Calculated properties

Calculations on La2RuAl3 (P6_3/mmc, no. 194) with r²SCAN yield a ρ of 6.02 g cm⁻³, an energy relative to the most stable decomposition products of -3 meV/atom, an E_coh per atom of 4.73 eV per atom and an electronic density of states at the Fermi level N(EF) of 0.29 per eV per atom. Calculations on Be4PaN4 (I4_1/amd, no. 141) with r²SCAN yield a ρ of 6.42 g cm⁻³, an energy relative to the most stable decomposition products of 196 meV/atom and an E_coh per atom of 5.70 eV per atom. With r²SCAN, we obtain for BaZr12C9O6 (C2/m, no. 12) a ρ of 5.82 g cm⁻³, an energy relative to the most stable decomposition products of 49 meV/atom, an E_coh per atom of 7.44 eV per atom and an electronic density of states at the Fermi level N(EF) of 0.09 per eV per atom. With r²SCAN, we obtain for Sr2Ta5O9 (P4/mmm, no. 123) a ρ of 9.87 g cm⁻³, an energy relative to the most stable decomposition products of 48 meV/atom, an E_coh per atom of 7.09 eV per atom and an electronic density of states at the Fermi level N(EF) of 0.13 per eV per atom.